DFT results

H-covered Si(001)-2×1, reaction H* + H* → H2(g) (recombinative desorption) at the two atoms of one dimer (Si-H and Ge-H), 2.36 nm² cell by RPBE//r²SCAN+rVV10 (remark: not checked against measurements; other bonds change too; the surface rearranged as it relaxed) -> reaction energy including product desorption 1.39 eV, ΔE(ads. products), pre-desorption reaction energy 1.41 eV, ΔE_des of the gaseous product -0.02 eV
the gas-phase dissociation IrCl3(NH2) → IrCl3 + NH2 by PBE0-D3(BJ)//ωB97X-D3(BJ) (remark: not checked against measurements) -> bond dissociation energy D_0 2.59 eV
reaction CHC* → CH* + C* on Al/Sc-terminated Al3Sc(111) precovered with 13.8 N per nm², surface cell area 1.16 nm² by harmonic transition-state theory on optB88-vdW//rev-vdW-DF2 (remark: the same calculation in rev-vdW-DF2 missed its lab check on clean surfaces' barriers; the surface itself rearranges; the layer rearranges into a lower form than its reference; the layer has a lower arrangement that the search missed; the barrier may be too high, as the path starts above the reactants' lowest state; counts from the reactant's rearranged layer; the top may be too high, as its layer is in a higher form than the reactant's; the layer is metastable) -> log10 of the forward rate coefficient in s⁻¹ at 200 °C -18.9, log10 of the forward rate coefficient in s⁻¹ at 300 °C -13.6, log10 of the forward rate coefficient in s⁻¹ at 400 °C -9.8
SiI₂CH₂CHCH₂(ads) on PtSi(011) (b < a < c setting) with outermost Si layer by optB88-vdW//rev-vdW-DF2 (remark: the same calculation in rev-vdW-DF2 missed its lab check) -> formation energy relative to CH₄(g), SiH₄(g), HI(g) and H₂(g) -1.07 eV
Mg on Zn's site with added H near the interface of amorphous Al2O3 on amorphous InGaZn4O7, 2.4 Å into the amorphous InGaZn4O7 from interface 1 by HISS (remark: one site in one model; not checked against measurements) -> energy change on passivation, atoms exchanged with H₂ molecules, Fermi level at midgap of amorphous InGaZn₄O₇ (negative if exothermic) -1.70 eV
pristine Cu(111), ordered monolayer of the amine C18H39N (R-NH2 → RNH2*, R = octadecyl), packing density 4.55 molecules/nm², 1 per supercell by r²SCAN+rVV10 on rev-vdW-DF2 geometries (remark: not checked against measurements) -> monolayer formation energy per molecule from the uncoated substrate and the vapor (negative values favorable) -2.18 eV, bare-substrate work function 4.96 eV
wurtzite AlN with La on 33.3% of the cation sites, (0001) film at +2% biaxial strain, one quasi-random Al32La16N48 cell, single domain by r²SCAN+rVV10 (remark: not checked against measurements) -> elastic constant C11 177 GPa, elastic constant C12 99 GPa, elastic constant C13 98 GPa, elastic constant C33 228 GPa, elastic constant C44 49 GPa
thiophene adsorbed on amorphous Al2O3 with 7.2 OH per nm², coverage 0.90 per nm², intact by RPBE-D3//r²SCAN+rVV10 (remark: not checked against measurements; one small patch, and a learned potential made the glass; the surface is metastable, as it has a lower form; a bond of the surface opens) -> adsorption energy, defined as E(adsorbate/surface) − E(surface) − E(free adsorbate) -0.74 eV
2-atom W cluster on TiN(111), with a full layer of O in the places of the next N, and H on one O in three, prior to any reaction with the substrate by RPBE (remark: the same calculation in r2SCAN+rVV10 missed its lab check; rests on an intact structure that is metastable against reacting with the surface; an idealized termination) -> energy of the heaped or upright form less the flat-lying form 0.16 eV
wurtzite AlN with Gd on 8.33% of the cation sites, (0001) film at +1% biaxial strain, one quasi-random Al44Gd4N48 cell by r²SCAN+rVV10 (remark: not checked against measurements) -> piezoelectrically stiffened longitudinal sound velocity along the c axis 9.46 km/s
pristine Mo(110), C atom (in C2H6N; bonded to 3 H and N; one of 2 alike) of reacted Ta(NMe2)5 (split into C8H24N4Ta (on Mo) and C2H6N (on Mo)), adsorbed at a surface density of 0.89 × 10¹⁴ per cm² by r²SCAN+rVV10 (remark: other products may be lower) -> smallest bonded C–H distance 1.09 Å, largest bond length d(C–H) 1.10 Å, r(C-N) 1.46 Å, Δz above the uppermost heavy atom of the adsorbate-free surface 2.7 Å
4H-CSi (space group P6₃mc, no. 186), Si-site Sc next to a C self-interstitial, 4H polytype, charge state +1, point group Cs by DFT (r2SCAN) -> d(C–C) at the defect 1.263 Å, net spin magnetic moment 0 μB
bare Ir(111) surface, MoOCl4 adsorbed, at a gas pressure of 10 Pa, in a 1.02 nm² simulation cell by transition-state theory on rev-vdW-DF2//r²SCAN+rVV10 (remark: this method missed its lab check on desorption; a lower, reacted state exists; the adsorbed molecule has a nearly broken bond) -> log10 of the fractional coverage of physisorbed or chemisorbed intact molecules in equilibrium with the gas at 250 °C, not counting reactions 0.0
cyclo-C(CCH₃)CHCH(O)CHCH adsorption structure on Ru(101̄1) by rev-vdW-DF2 -> nearest-neighbour C_ads–Ru_surf distance 2.08 Å, nearest-neighbour O_ads–Ru_surf distance 2.09 Å, maximum C-C bond length within the adsorbate 1.53 Å, C-O bond length of the adsorbed species 1.45 Å
bare NiSi(010), in the setting Pnma, whose b is the shortest axis, Cl atom (bonded to Si of the surface) of reacted HCl (split into Cl (on Si) and H (on Si)), coverage 0.89 per nm² by r²SCAN on r²SCAN+rVV10 geometries (remark: the thin slab distorts; the surface is metastable, as it has a lower form; other products may be lower) -> atoms-in-molecules (AIM) charge on Cl in the ground state -0.76 e, Bader charge of Cl with the core hole (hole charge included) -0.08 e, number of electrons gained by the adsorbate on core-hole formation from Bader analysis, which overestimates the charge transfer 0.32
bond-scission step acac(ad) → CH₃C(O)CHC(CH₂)O(ad) + H(ad) on the Ni(111) facet, acac: acetylacetonate by optB88-vdW//rev-vdW-DF2 (remark: not checked against measurements) -> reaction energy with each species adsorbed separately 0.00 eV